Relaxed structures from a DFT study of an ordered monolayer of the carboxylic acid C5H10O2 (R-COOH → RCOO* + ½ H2, R = butyl) on bare Ru(10-10)

They can include metastable forms, forms that only their symmetry keeps from distorting, and reference structures, such as a clean host or a free molecule. Many lattices were held, and may come from another functional. Learned potentials proposed many of the starting structures, and made any amorphous part.

A slab (5 C, 9 H, 2 O and 16 Ru atoms), relaxed in rev-vdW-DF2 with the first 8 atoms held:
32
Lattice="5.394 0 0 0 4.2518 0 0 0 36" pbc="T T F"
Ru 0 1.063 1
Ru 2.697 1.063 1
Ru 1.349 3.189 1.779
Ru 4.045 3.189 1.779
Ru 1.349 1.063 3.336
Ru 4.045 1.063 3.336
Ru 0 3.189 4.114
Ru 2.697 3.189 4.114
Ru 0.001 1.066 5.728
Ru 2.697 1.067 5.728
Ru 1.348 3.182 6.491
Ru 4.047 3.181 6.501
Ru 1.348 1.05 8.019
Ru 4.046 1.049 8.019
Ru 2.707 3.204 8.782
Ru 5.384 3.208 8.79
O 2.912 2.929 10.813
O 5.177 2.943 10.825
C 4.041 2.762 11.389
H 2.357 0.966 12.696
C 4.052 2.3 12.827
H 4.83 1.519 12.901
H 1.948 2.591 13.23
C 2.705 1.795 13.341
H 4.419 3.141 13.448
H 1.065 4.25 14.706
C 2.784 1.334 14.798
H 3.55 0.541 14.89
C 1.449 0.82 15.334
H 0.689 1.618 15.34
H 3.139 2.171 15.429
H 1.544 0.439 16.363

A slab (5 C, 9 H, 2 O and 16 Ru atoms), relaxed in rev-vdW-DF2 with the first 8 atoms held:
32
Lattice="-2.697 4.2518 0 -2.697 -4.2518 0 0 0 36" pbc="T T F"
Ru -2.697 -3.189 1
Ru -2.697 1.063 1
Ru -4.045 -1.063 1.779
Ru -1.349 -1.063 1.779
Ru -4.045 1.063 3.336
Ru -1.349 1.063 3.336
Ru -2.697 -1.063 4.114
Ru -2.697 3.189 4.114
Ru -2.696 -3.182 5.719
Ru -2.697 1.07 5.72
Ru -4.046 -1.074 6.508
Ru -1.348 -1.074 6.492
Ru -1.347 1.03 8.009
Ru -4.046 1.051 8.017
Ru -2.706 -1.029 8.782
Ru -2.687 3.219 8.789
O -2.911 -1.427 10.794
O -2.478 2.808 10.802
C -4.038 -1.672 11.347
H -2.07 -3.191 12.602
H -1.892 0.973 12.579
C -1.346 1.929 12.709
C -2.659 -2.571 13.303
H -2.112 -1.614 13.382
H -1.976 2.54 13.38
H -3.426 0.14 14.611
H -0.585 0.05 14.58
C -2.732 -3.245 14.674
C -4.051 0.753 15.283
H -3.332 -2.62 15.362
H -3.514 1.701 15.454
H -4.121 0.229 16.249

A slab (5 C, 9 H, 2 O and 16 Ru atoms), relaxed in rev-vdW-DF2 with the first 8 atoms held:
32
Lattice="5.394 0 0 0 4.2518 0 0 0 36" pbc="T T F"
Ru 0 1.063 1
Ru 2.697 1.063 1
Ru 1.349 3.189 1.779
Ru 4.045 3.189 1.779
Ru 1.349 1.063 3.336
Ru 4.045 1.063 3.336
Ru 0 3.189 4.114
Ru 2.697 3.189 4.114
Ru 0.001 1.059 5.728
Ru 2.697 1.059 5.728
Ru 1.35 3.195 6.491
Ru 4.045 3.195 6.501
Ru 1.351 1.076 8.019
Ru 4.045 1.076 8.018
Ru 2.709 3.174 8.791
Ru 5.384 3.167 8.782
O 2.92 3.443 10.828
O 5.185 3.439 10.81
C 4.058 3.604 11.392
H 0.379 1.099 12.704
C 4.063 4.037 12.84
H 3.291 0.569 12.94
H 0.772 3.714 13.216
C 0.028 0.268 13.345
H 3.698 3.184 13.445
H 1.721 2.026 14.702
C 5.375 0.717 14.807
H 4.631 1.527 14.922
H 2.086 0.382 15.276
C 1.341 1.193 15.318
H 5.013 4.135 15.439
H 1.287 1.544 16.36

A slab (10 C, 18 H, 4 O and 40 Ru atoms), relaxed in rev-vdW-DF2 with the first 20 atoms held:
72
Lattice="2.697 8.5036 0 -5.394 4.2518 0 0 0 36" pbc="T T F"
Ru 0 1.063 1
Ru -2.697 5.315 1
Ru 0 5.315 1
Ru -2.697 9.566 1
Ru 0 9.566 1
Ru -4.045 3.189 1.779
Ru -1.348 3.189 1.779
Ru -4.045 7.441 1.779
Ru -1.349 7.441 1.779
Ru 1.348 7.441 1.779
Ru -1.349 1.063 3.336
Ru -4.045 5.315 3.336
Ru -1.349 5.315 3.336
Ru 1.349 5.315 3.336
Ru -1.349 9.566 3.336
Ru -2.697 3.189 4.114
Ru 0 3.189 4.114
Ru -2.697 7.441 4.114
Ru 0 7.441 4.114
Ru -2.697 11.692 4.114
Ru 0 1.068 5.722
Ru -2.699 5.32 5.719
Ru 0.001 5.315 5.724
Ru -2.697 9.57 5.717
Ru -0.001 9.574 5.727
Ru -1.35 3.183 6.491
Ru -4.044 7.437 6.508
Ru -1.348 7.429 6.497
Ru 1.348 7.436 6.495
Ru -1.35 11.682 6.505
Ru -4.05 5.301 8.022
Ru -1.349 5.306 8.025
Ru 1.354 5.307 8.035
Ru -1.349 9.54 8.026
Ru 1.348 9.555 8.023
Ru 0.001 7.449 8.743
Ru -2.701 3.223 8.769
Ru 0 3.215 8.77
Ru -2.701 7.452 8.809
Ru -2.691 11.707 8.793
O 0.139 2.915 10.786
O -2.845 2.98 10.802
O -2.998 7.057 10.85
O -2.407 11.397 10.828
H 0.038 8.819 11.052
C -4.151 6.946 11.394
C -1.263 11.262 11.389
H -0.729 6.55 11.83
H 1.049 6.661 11.862
C 0.043 8.571 12.137
C 0.125 7.052 12.311
H -2.103 8.815 12.317
H 0.959 9.05 12.532
H -2.661 5.083 12.776
C -4.274 6.521 12.84
C -1.188 9.192 12.806
C -1.213 10.737 12.8
H 0.252 1.587 12.886
H -3.002 2.622 13.287
H -2.1 11.095 13.345
H 0.819 3.168 13.416
C -3.034 5.877 13.449
H 0.122 6.775 13.381
H -2.227 6.621 13.511
H -1.23 8.867 13.863
H -1.657 3.86 14.8
H -4.107 4.553 14.786
C -3.295 5.302 14.841
C -2.044 4.666 15.447
H -3.665 6.103 15.508
H -1.238 5.409 15.56
H -2.245 4.233 16.439

A slab (10 C, 18 H, 4 O and 40 Ru atoms), relaxed in rev-vdW-DF2 with the first 20 atoms held:
72
Lattice="-10.788 4.2518 0 -2.697 -4.2518 0 0 0 36" pbc="T T F"
Ru -2.697 -3.189 1
Ru -10.788 1.063 1
Ru -8.091 1.063 1
Ru -5.394 1.063 1
Ru -2.697 1.063 1
Ru -9.439 -1.063 1.779
Ru -6.742 -1.063 1.779
Ru -4.045 -1.063 1.779
Ru -1.348 -1.063 1.779
Ru -9.439 3.189 1.779
Ru -4.045 -3.189 3.336
Ru -12.136 1.063 3.336
Ru -9.439 1.063 3.336
Ru -6.742 1.063 3.336
Ru -4.045 1.063 3.336
Ru -8.091 -1.063 4.114
Ru -5.394 -1.063 4.114
Ru -2.697 -1.063 4.114
Ru -10.788 3.189 4.114
Ru -8.091 3.189 4.114
Ru -5.392 -3.187 5.724
Ru -2.696 -3.189 5.727
Ru -10.79 1.062 5.723
Ru -8.092 1.07 5.723
Ru -5.392 1.055 5.723
Ru -9.43 -1.063 6.492
Ru -6.752 -1.062 6.492
Ru -4.042 -1.065 6.507
Ru -1.348 -1.063 6.488
Ru -9.443 3.189 6.506
Ru -4.046 -3.2 8.021
Ru -12.137 1.078 8.017
Ru -9.433 1.067 8.03
Ru -6.742 1.065 8.034
Ru -4.051 1.062 8.03
Ru -8.091 -1.06 8.727
Ru -5.4 -1.073 8.782
Ru -2.706 -1.064 8.782
Ru -10.779 3.175 8.781
Ru -8.086 3.187 8.784
O -5.185 -1.154 10.841
O -2.919 -1.137 10.836
O -10.998 -0.793 10.828
O -10.566 3.441 10.813
C -4.051 -1.149 11.433
C -9.438 3.563 11.406
C -4.052 -1.122 12.94
C -12.166 -0.39 12.883
H -12.562 0.637 12.994
H -5.925 -2.172 13.182
H -4.45 -0.136 13.242
H -11.356 2.87 13.213
H -4.498 -3.214 13.29
H -3.008 -1.174 13.286
H -11.133 -0.391 13.263
H -9.942 1.856 13.535
C -4.898 -2.225 13.584
C -10.347 2.877 13.662
C -4.917 -2.09 15.108
C -10.431 3.215 15.151
H -0.07 -0.025 15.271
H -5.311 -1.092 15.374
H -3.88 -2.114 15.491
H -1.501 -2.111 15.53
H -4.097 1.122 15.484
H -2.662 0.079 15.578
H -9.412 3.262 15.576
C -3.044 1.085 15.807
H -10.827 1.197 15.878
C -11.266 2.206 15.935
H -5.722 -3.043 16.901
H -11.345 2.479 16.998

A slab (40 Ru atoms), relaxed in rev-vdW-DF2 with the first 20 atoms held:
40
Lattice="-10.788 4.2518 0 -2.697 -4.2518 0 0 0 36" pbc="T T F"
Ru -2.697 -3.189 1
Ru -10.788 1.063 1
Ru -8.091 1.063 1
Ru -5.394 1.063 1
Ru -2.697 1.063 1
Ru -9.439 -1.063 1.779
Ru -6.742 -1.063 1.779
Ru -4.045 -1.063 1.779
Ru -1.348 -1.063 1.779
Ru -9.439 3.189 1.779
Ru -4.045 -3.189 3.336
Ru -12.136 1.063 3.336
Ru -9.439 1.063 3.336
Ru -6.742 1.063 3.336
Ru -4.045 1.063 3.336
Ru -8.091 -1.063 4.114
Ru -5.394 -1.063 4.114
Ru -2.697 -1.063 4.114
Ru -10.788 3.189 4.114
Ru -8.091 3.189 4.114
Ru -2.697 -3.189 5.717
Ru -10.788 1.063 5.717
Ru -8.091 1.063 5.717
Ru -5.393 1.063 5.717
Ru -2.697 1.063 5.717
Ru -9.439 -1.063 6.489
Ru -6.742 -1.062 6.489
Ru -4.045 -1.063 6.49
Ru -1.348 -1.063 6.489
Ru -9.44 3.188 6.489
Ru -4.045 -3.189 8.049
Ru -6.742 1.063 8.05
Ru -12.136 1.062 8.051
Ru -9.439 1.063 8.05
Ru -4.045 1.063 8.05
Ru -8.092 -1.062 8.727
Ru -5.394 -1.063 8.727
Ru -2.697 -1.063 8.726
Ru -10.788 3.189 8.726
Ru -8.091 3.188 8.726

A slab (10 C, 18 H, 4 O and 40 Ru atoms), relaxed in rev-vdW-DF2 with the first 20 atoms held:
72
Lattice="2.697 8.5036 0 -5.394 4.2518 0 0 0 36" pbc="T T F"
Ru 0 1.063 1
Ru -2.697 5.315 1
Ru 0 5.315 1
Ru -2.697 9.566 1
Ru 0 9.566 1
Ru -4.045 3.189 1.779
Ru -1.348 3.189 1.779
Ru -4.045 7.441 1.779
Ru -1.349 7.441 1.779
Ru 1.348 7.441 1.779
Ru -1.349 1.063 3.336
Ru -4.045 5.315 3.336
Ru -1.349 5.315 3.336
Ru 1.349 5.315 3.336
Ru -1.349 9.566 3.336
Ru -2.697 3.189 4.114
Ru 0 3.189 4.114
Ru -2.697 7.441 4.114
Ru 0 7.441 4.114
Ru -2.697 11.692 4.114
Ru -0.006 1.073 5.731
Ru -2.694 5.32 5.715
Ru -0.002 5.311 5.719
Ru -2.69 9.563 5.713
Ru 0.001 9.574 5.718
Ru -4.04 3.189 6.488
Ru -1.355 3.183 6.514
Ru -4.046 7.434 6.507
Ru -1.348 7.432 6.498
Ru 1.344 7.446 6.49
Ru -4.034 5.301 8.026
Ru -1.353 5.32 8.033
Ru 1.34 5.299 8.03
Ru -1.397 9.552 7.999
Ru -1.36 1.073 8.052
Ru -2.683 11.68 8.703
Ru -2.727 3.22 8.797
Ru 0.018 3.224 8.789
Ru 0.015 7.42 8.757
Ru -2.708 7.45 8.809
O 0.921 8.983 10.116
O -2.751 2.415 10.742
O 0.191 2.877 10.817
O -2.939 7.194 10.871
C 0.302 9.728 10.988
C -4.08 7.014 11.423
H -0.461 7.124 11.619
H 1.225 7.334 12.12
H -4.915 4.622 12.294
C -0.003 9.111 12.326
C 0.185 7.598 12.384
H -3.177 4.628 12.602
H -1.039 9.391 12.584
C -4.131 6.569 12.86
C -4.138 5.033 12.965
H -0.688 5.048 12.987
H 0.644 9.617 13.07
H 0.342 2.719 13.312
H -3.265 6.979 13.404
H 0.993 5.187 13.544
C -0.043 5.495 13.763
C -0.162 7.018 13.754
H -2.358 11.072 13.887
H -1.19 7.318 14.029
H -3.346 2.684 14.361
C -4.403 4.584 14.403
H 0.5 7.455 14.525
C -1.658 11.572 14.577
H 0.002 0.715 14.722
H -0.323 5.065 14.738
H -3.664 5.058 15.076
H -1.921 11.271 15.603
